{"formula": "SnGe11", "sg": "No. 157", "case": "neutral Ge vacancy defect (Vac_Ge) (site 3 of 5), cell size N_atoms = 36", "xc": "r2SCAN", "calculated gap between filled and empty levels [eV]": 0.000}
{"formula": "NiCu3Al", "sg": "Cm", "xc": "EAM (force field)", "volume [Å³/atom]": 12.6}
{"formula": "Ba2MnZn2As2O2", "sg": "I4/mmm", "case": "neutral As vacancy, 36-atom cell", "xc": "LDA", "remark": "doubtful", "spin polarisation near the Fermi level [%]": -40.32}
{"formula": "LaIrGe", "sg": "P63/mmc", "case": "neutral H interstitial, 24-atom cell, from the pure elements", "xc": "MACE-MPA-0 (machine-learned potential)", "formation energy [eV]": -0.50}
{"formula": "ordered Sr0.5Ca0.5Se0.5S1.5", "sg": "No. 39", "xc": "PBEsol", "longitudinal speed of sound in a polycrystal [km/s]": 5.136, "transverse speed of sound in a polycrystal [km/s]": 2.942, "elastic Debye temperature [K]": 344.6}
{"formula": "Sc4RuZn", "sg": "No. 123", "xc": "PBEsol", "bulk modulus [GPa]": 79}
{"formula": "hP12-WB2", "sg": "No. 194", "case": "Bi substituting for W (Bi_W), sublattice concentration 1/16", "xc": "vdW-DF3-opt2", "density of states within about 0.4 eV of the Fermi level [states/eV per atom]": 0.285}
{"formula": "SrRhCoAs2(100) slab", "sg": "No. 119", "case": "film thickness 5.9 Å", "xc": "HSE12", "calculated band gap [eV]": 0.00}
{"formula": "LaBi2Sb2(100) slab", "sg": "No. 63", "case": "film thickness 4.5 Å", "xc": "HSE06", "work function [eV]": 3.58}
{"formula": "ordered Ta1.5Nb2.5N3", "sg": "No. 38", "xc": "HSE06", "density of states within about 0.4 eV of the Fermi level [states/eV per atom]": 0.285, "energy of mixing from Nb4N3 and Ta4N3 in the I4/mmm structure [meV/atom]": 1.471}
{"formula": "Cs2Ca2H2Cl3F", "sg": "Fmmm", "xc": "PBEsol", "mean electronic relative permittivity": 3.000, "long-wavelength refractive index (mean over directions)": 1.732}
{"formula": "Ba2Au3Zn4Ge", "sg": "P-4m2", "case": "Ag substituting for Au (5-fold site), 6.67% Ag", "xc": "r2SCAN", "lattice constant a [Å]": 4.642, "lattice constant c [Å]": 10.46, "mean distance from the doped site to its 5 nearest neighbours [Å]": 2.678, "change in volume per atom [%]": 0.404}